First-principles data

Crystal, Case, Functional, Remark, Reactive adsorption energy from the gas (negative if exothermic) [eV]
H2 adsorbed on bare β-Si3N4(0001), "coverage 0.67 per nm², reacted: split into H (on N) and H (on Si), 1 H-H bond opened", r2SCAN+rVV10, "not checked against measurements; the surface is metastable, as it has a lower form", -2.24
GeH4 adsorption on clean P6_3mc ZnO(10-10), "coverage 0.75 per nm², reacted: split into GeH3 (on O) and H (on Zn), 1 Ge-H bond opened", HSE06-D3//r2SCAN+rVV10, not checked against measurements; other products may be lower, -0.98
HCOOH adsorbate on a clean GaN(10-10) substrate, "coverage 1.01 per nm², reacted: split into CHO2 (on Ga) and H (on N), 1 O-H bond opened", rev-vdW-DF2//r2SCAN+rVV10, not checked against measurements; other products may be lower, -2.92
"SiH2(NEt2)2 adsorbed on fluorinated rutile TiO2(110), with 5.2 terminal F and 5.2 bridging F per nm²", "coverage 0.65 per nm², reacted: SiC8H22N2F (with F from the surface, unbound), 1 Si-H bond opened and 1 N-H bond formed", HSE06-D3//r2SCAN+rVV10, "not checked against measurements; electrons probably enter the slab's conduction band, so it's sensitive to the cell and method; depends on the slab's thickness; the surface is metastable, as it has a lower form; other products may be lower", -3.30
SF6 on hydroxylated bixbyite Y2O3(111) with 3.1 bridging OH per nm², "coverage 0.52 per nm², reacted: split into SF3 (unbound) and 3 × F (on Y), 3 S-F bonds opened", HSE06-D3//r2SCAN+rVV10, not checked against measurements; other products may be lower, 0.34
"adsorption structure of HBr on bare, non-hydroxylated m-ZrO2(001)", "coverage 0.93 per nm², reacted: split into Br (on Zr) and H (on O), 1 Br-H bond opened", HSE06-D3//r2SCAN+rVV10, "not checked against measurements; the surface is metastable, as it has a lower form", -3.19
SiH2(NEt2)2 adsorbed on bare Ti(0001), "coverage 0.64 per nm², reacted: split into SiC8H20N2 (on Ti) and 2 × H (on Ti), 1 Si-H and 1 C-H bonds opened", rev-vdW-DF2, the same calculation in r2SCAN+rVV10 missed its lab check, -4.69
PH3 on the bare 4H-SiC(11-20) surface, "coverage 0.93 per nm², reacted: split into PH2 (on C) and H (on Si), 1 P-H bond opened", HSE06-D3//r2SCAN+rVV10, the same calculation in r2SCAN+rVV10 missed its lab check; other products may be lower, -2.86